Re$_{2}$Pb$_{2}$O$_{9}$ (I-4) / r2SCAN / E$_{form}$: -1.65 eV per atom
chalcopyrite Ga$_{0.5}$Al$_{0.5}$P, temperature: 300 / HSE06 / lattice part of the thermal conductivity parallel to c at room temperature (Boltzmann transport theory, HSE06 hybrid DFT): 46.92 W/mK
Pd$_{4}$Ba$_{5}$S (P4$_{2}$/mmc) / PBEsol / ρ: 6.34 g/cm^3 / ΔE vs. competing phases: 45 meV/atom / density of states at the Fermi level: 0.21 per eV per atom
SrCu10O6 (C222) / r²SCAN+U / magnetic moment per atom: 0.00 Bohr magnetons per atom
Ga$_{2}$ZnGeAs$_{4}$ (I-42m), carriers: both / PBEsol, with the gap widened to HSE06's / high-frequency dielectric constant with the band gap corrected to the HSE06 value: 11.2 / total (electronic + ionic) dielectric constant with the gap shifted to that of HSE06: 12.8
ZrSc$_{2}$Y (R-3m), spin-orbit: if heavy / anisotropic Eliashberg theory in r²SCAN / anisotropic Migdal–Eliashberg critical temperature T$_{c}$ (r²SCAN, SOC-corrected where applicable): 9.7 K
Rh$_{2}$GaFe$_{2}$LiO$_{8}$ (0 1 0) surface (P2$_{1}$2$_{1}$2$_{1}$) / r²SCAN+U / surface energy γ: 1.53 J m-2
PaLaO$_{4}$ (I4$_{1}$/amd) / DD-r²SCANH with spin-orbit coupling / lowest direct band-to-band transition energy minus band gap in DD-r2SCANH: 0.04 eV
NbMo2TcGa3Al17 (P312) / r2SCAN / calculated band gap: 0.00 eV
Be$_{13}$MgTe$_{14}$ (P3), temperature: 300 / Boltzmann equation in r²SCAN / directionally averaged lattice thermal conductivity κ$_{L}$ at room temperature from the r2SCAN phonon BTE: 24.13 W/mK / lowest directional κ$_{L}$ at room temperature (r2SCAN): 20.6 W/mK / lattice thermal conductivity anisotropy ratio κ$_{max}$/κ$_{min}$ at room temperature (BTE, r2SCAN): 1.52 / mean phonon Γ/ω at room temperature (r2SCAN BTE): 0.41 %
silicon ditelluride (SiTe$_{2}$) (I-42d) / r²SCAN+rVV10 / magnetic moment per atom: 0.00 Bohr magnetons per atom
magnesium telluromolybdate (MgMoTeO$_{6}$) (P2$_{1}$2$_{1}$2) / DD-RSH-CAM with spin-orbit coupling / calculated band gap: 5.21 eV
Al$_{3}$Mo (Immm) / r2SCAN / magnetic moment per atom: 0.00 Bohr magnetons per atom
half-Heusler PtMgSb (F-43m) / r2SCAN / ρ: 9.09 g/cm^3 / ΔE vs. competing phases: -101 meV/atom / E$_{coh}$: 4.10 eV per atom / density of states at the Fermi level: 0.40 per eV per atom
Mg4ZnSe5 (R3m) / Boltzmann equation in r²SCAN+rVV10 / fractional contribution of intermode tunnelling to κ$_{ph}$ at room temperature from the phonon Boltzmann equation in r2SCAN: 0.98 % / lattice thermal conductivity anisotropy ratio κ$_{max}$/κ$_{min}$ at room temperature (BTE, r2SCAN): 1.39 / lattice contribution to the thermal conductivity along the least conducting axis at room temperature, calculated by solving the BTE with the r²SCAN functional: 10.80 W/mK / mean phonon Γ/ω at room temperature (r2SCAN BTE): 0.75 % / average lattice thermal conductivity at room temperature (r2SCAN+rVV10): 13.6 W/mK
ordered Hg$_{0.4}$Cd$_{0.4}$Zn$_{0.2}$Te (I-4m2) / phonons at Γ and the response to a field (r²SCAN+rVV10) / AMSET input static dielectric constant ε$_{0}$: 14.7 / effective polar optical phonon energy ħω_po: 15 meV
SiSe4 (P-4) / r²SCAN+rVV10 / bulk modulus B: 21 GPa
Sr2V3O9 (Cc) / r²SCAN+U / ρ: 4.23 g/cm^3 / ΔE vs. competing phases: -6 meV/atom
Mn$_{4}$CaO$_{5}$ (P-1) / r²SCAN+U, quasi-harmonic to first order / r2SCAN+U mean linear CTE at room temperature: 13.4 ppm/K / mean linear thermal expansion coefficient from 300 to 1000 K calculated with r2SCAN+U: 14.7 ppm/K / thermodynamic Grüneisen parameter at room temperature from r2SCAN with a Hubbard U correction: 1.88 / (∂p/∂T)_V (300 K, r2SCAN+U): 5.79 MPa/K
zinc silicon nitride (ZnSiN$_{2}$) (I-42d), temperature: 300 / HSE06 / lattice part of the thermal conductivity parallel to c at room temperature (Boltzmann transport theory, HSE06 hybrid DFT): 56.89 W/mK
GaInZn$_{4}$MgO$_{8}$ (R3m) / r2SCAN (remark: or more) / effective hole mass m$_{h}$* along the direction of largest mass: 50 m_e
ZnSi$_{7}$P$_{2}$ (I-4m2) / HSE06 with spin-orbit coupling where it matters, over all directions / m$_{e}$*: 0.33 m_e
LiMg3Ti2B12 (P6mm), (0001) surface / r2SCAN / surface energy γ: 0.99 J m-2
WMnCs$_{2}$N$_{4}$ (Cm) / r2SCAN / E$_{form}$: -0.54 eV per atom